Nb3TeSe (space group Fmm2) by r²SCAN+D3(BJ) -> mean distance from Se to its 5 nearest neighbours 2.700 Å
Sb4As2SeS2 (space group C2/m) by PBEsol -> mean distance from Se to its 5 nearest neighbours 2.946 Å, mean distance from S to its 5 nearest neighbours 2.879 Å
In6Te4Se3S (space group P1) by r2SCAN -> mean distance from Se to its 5 nearest neighbours 2.885 Å
Pb4CdSe2Te3 (space group Cm) by r2SCAN -> mean distance from Se to its 5 nearest neighbours 3.059 Å
Pb6TeSe3Br4 (space group P1) by r2SCAN -> mean distance from Se to its 5 nearest neighbours 3.030 Å
Sb4As2Se3 (space group C2/m) by PBEsol -> mean distance from Se to its 5 nearest neighbours 2.969 Å